Task: estimate the Meep, on r2SCAN+rVV10 result for La5SbTe4 (space group I4/mmm).
Answer: wire-grid PER at 365 nm 13.2 dB and WGP transmittance at 365 nm 74 %

Task: estimate the Meep, on r2SCAN result for Hf5N2 (space group C2/c).
Answer: wire-grid PER at 365 nm 24.3 dB and WGP transmittance at 365 nm 65 %

Q: What does Meep, on r2SCAN give for Ag3Mg3Sc2 (space group R3m)?
A: The wire-grid PER at 365 nm is 19.1 dB and the WGP transmittance at 365 nm is 63 %.

Q: What does Meep, on r2SCAN give for IrCo2 (space group Cmcm)?
A: The wire-grid PER at 365 nm is 32.8 dB and the WGP transmittance at 365 nm is 70 %.

Q: What does Meep, on r2SCAN+U give for FeCuNa2O4 (space group P2/m) (gap: HSE06, wavelength: 365, period: 100, width: 30, height: 150)?
A: The wire-grid PER at 365 nm is 11.6 dB and the WGP transmittance at 365 nm is 71 %.

Q: What does Meep, on r2SCAN give for AlNi3O6 (space group P-3m1)?
A: The wire-grid PER at 365 nm is 12.6 dB and the WGP transmittance at 365 nm is 69 %.

Task: estimate the Meep, on r2SCAN result for Cu3Sc2Si (space group P63/mmc).
Answer: wire-grid PER at 365 nm 24.5 dB and WGP transmittance at 365 nm 65 %

Task: estimate the Meep, on r2SCAN+rVV10 result for Rh.
Answer: wire-grid PER at 365 nm 34.2 dB and WGP transmittance at 365 nm 80 %